When a neutral Y vacancy in Y2NiPt3Si4 (P-4m2) (Y-rich) is calculated with DFT (r2SCAN), the formation energy is 4.50 eV.
When the (20-1) surface of Ge2AsS2 (C2/m) (ending in S over As) is calculated with r2SCAN+rVV10, the Δz of surface S (positive away from the slab center) is -0.53 Å.
We ran r2SCAN with HSE06 band edges on the point defect Mg$_\text{Ga}$ in CuAu-I AlGaAs$_2$ (in the growth regime where the defect forms most readily) and found that its defect formation enthalpy with the Fermi energy at midgap is 0.28 eV.
We ran r2SCAN with HSE06 band edges on Li on Sr's site in Sr2NF (Fd-3m) (remark: further charges may be stable) and found that its (0/-) level relative to the valence band maximum is 0.76 eV.
When Sc$_2$SiS(010) surface (Cmcm, #63) (terminated by S over Sc) is calculated with DFT (r2SCAN), the work function Φ is 3.25 eV.
When Pd$_2$As(010) surface (Cmc2$_1$, #36) (terminated by As over Pd and Pd) is calculated with DFT (r2SCAN), the work function Φ is 4.92 eV.
When the point defect Cl$_\text{O}$ in β-Ga$_2$O$_3$ (C2/m, #12) is calculated with hybrid DFT (HSE06) (remark: shallow levels aren't counted), the energetically favoured charge state throughout the gap is 1 e.
When Se vacancy in YSc3Se6 (P21/m) (site 2e at 0.45 0.25 0.11) is calculated with hybrid DFT (HSE06) (remark: further charges may be stable), the (2+/+) level relative to the valence band maximum is 1.06 eV, the (2+/+) level's depth below the conduction band minimum is 0.11 eV, the (+/0) level relative to the valence band maximum is 1.14 eV and the (+/0) level's depth below the conduction band minimum is 0.03 eV.